Calculated properties

| formula | space group | case | method | remark | result |
|---|---|---|---|---|---|
| bare amorphous InGaZnO4 | - | surface Zn atom (bonded to 3 O, and to O of the adsorbate; 1.6 Å below the adsorbate-free surface's top heavy atom) beside reacted HCOOH (split into CHO2 (on In and Zn) and H (on O)), coverage 0.86 per nm² | HSE06 ΔSCF on r²SCAN+rVV10 geometries | its lab check passed, but had no case like this; one small patch, and a learned potential made the glass; other products may be lower | core-level Zn 2p3/2 binding-energy shift (relative to the substrate's own line) 0.50 eV |
| AlIr | Pm-3m | Nb substituting for Ir at the (110) antiphase boundary, displacement vector 1/2[1-11], after lateral displacement from the ideal structure | DFT-r2SCAN | - | magnetic moment of Nb (far from the fault) 1.45 μB |
| NiAl | Pm-3m | free-standing 1.21 nm thick (110) film, 6 atomic layers, with 8.6 O atoms/nm² adsorbed in an ordered layer on the top face | RPBE on rescaled r²SCAN geometries | not checked against measurements | adsorption energy per O atom (against ½ O2, negative if bound, without zero-point energy) -3.14 eV |
| the reaction PF2O* → PF2* + O* on Ir(111) | - | - | optB88-vdW//rev-vdW-DF2 | the same calculation in rev-vdW-DF2 missed its lab check | activation barrier from the adsorbed reactant 1.87 eV |
| amorphous TiO<sub>2</sub> film surface with an areal OH density of 4.1/nm² | - | reaction O-H* + Mo(PhEt)2 → O-Mo(PhEt)(PhEt·H)* (Mo(PhEt)2 = bis(ethylbenzene)molybdenum), surface cell area 1.46 nm² | HSE06-D3(BJ)//r²SCAN+rVV10 | r2SCAN+rVV10 missed its lab check on barriers; a lower path may exist; a spin crossing wasn't calculated; a structure isn't fully relaxed; an electron probably moves on adsorption; its electronic state is in doubt; one patch of a glass that a learned potential made; the adsorbed molecule is an ion; the path was followed in a higher electronic state | activation barrier (from the adsorbed state) 2.00 eV |
| the reaction CH3CH(CH3)NCCH* → CH3C(CH3)NCCH* + H* on Co/Si-terminated CoSi(100) | - | - | rev-vdW-DF2 | this method missed its lab check | activation barrier from the adsorbed reactant 1.04 eV |
| a-SiO<sub>2</sub> with a surface Si-CH<sub>3</sub> concentration of 4.1 × 10¹⁴ cm⁻² | - | etch step (*O)2Si(CH3)2 + HF(g) + H2O(g) → (*O)SiF(CH3)2 + *OH + H2O(g) (HF breaking the Si-O back bond, with H2O as the proton's relay), cleavage of the 1.65 Å bond of the Si initially coordinated by O at 1.64 and 1.65 Å and C at 1.84 and 1.85 Å, cell area 1.45 nm² | HSE06-D3(BJ)//r²SCAN+rVV10 with a CCSD(T) cluster correction | r2SCAN+rVV10 missed its lab check on barriers; may include the release of crowding strain; one patch of a glass that a learned potential made; one site of one small amorphous model | transition-state energy (relative to the separated reactants) 0.55 eV; reverse barrier (from the adsorbed products) 1.31 eV |
| an isolated pair of neutral Sn and I atoms | - | lowest electronic state found | scalar-relativistic r²SCAN | - | highest occupied orbital energy (2.4 Å apart) -3.92 eV |
| amorphous phase of In-Ga-Zn-O with 3:1:2 cation stoichiometry | - | O atom (bonded to 2 In and 1 Zn at 1.92 to 2.10 Å), melt-quench model no. 1, without defects | LAK on r²SCAN geometries | such values missed their lab check; a learned potential made the glass | quadrupole coupling C_Q of ¹⁷O 3.65 MHz |
| clean (110) surface of tungsten | - | reaction HfCp(NMe2)3 → Hf(C5H5)(NMe2)2* + NMe2* (HfCp(NMe2)3 = (cyclopentadienyl)tris(dimethylamido)hafnium) at a full inhibitor layer of butylamine (bound by BuNH2 → C4H10N* + ½ H2; 6.1 per nm²), less one molecule per cell,, cell footprint 1.48 nm², gas pressure set to 10 Pa | transition-state theory on r²SCAN+rVV10 | not checked against measurements; from a constrained structure, not a true saddle; with estimated vibrations | log10 of the prefactor of the reaction from the adsorbed state in s⁻¹ (250 °C) 8.2; log10 of the rate constant of the reaction from the adsorbed state in s⁻¹ (250 °C) -64.1 |
| the N-terminated rock-salt TiN(111) / fcc Cu(111) junction | - | listed from the bottom up, matched at 9:13 surface cells, strained by up to 0.8%, each crystal's close-packed rows turned from the last one's by 14° | LAK + Landauer transport | the same calculation in r2SCAN missed its lab check on sharp joins of pure metals; an idealized interface | specific resistance 1.83 fΩ m²; mean electron reflection probability (incident from the lower TiN) 71.6 %; mean electron reflection probability (incident from the upper Cu) 66.3 %; Landauer conductance per area 0.3757 ×10¹⁵ S/m² |
| an adlayer of NH2 on Si-terminated C49-TiSi2(021) (axes a < c < b) | - | 1.36 nm² cell | rev-vdW-DF2 | - | work function (0.7 per nm²) 4.58 eV; mean Bader charge per adsorbate (0.7 per nm²) -0.71 e; work function (3.7 per nm²) 3.17 eV; mean Bader charge per adsorbate (3.7 per nm²) -0.75 e; work function (5.2 per nm²) 3.14 eV; mean Bader charge per adsorbate (5.2 per nm²) -0.75 e |